DFT results

[hybrid DFT (HSE06)] AgCs2F6Sc [Fm-3m, #225]: calculated least direct gap = 5.97 eV
[DFT (r2SCAN)] RbSmGaH7 [I4/mmm] (remark: 4f levels left out): calculated least direct gap = 1.36 eV